Computed values

alpha-Ti (112̄0), 8.7 Å thick layer; PBEsol; surface energy γ 2.1 J/m2 [measured: Ti (P63/mmc): mean surface energy 1.7 J/m²]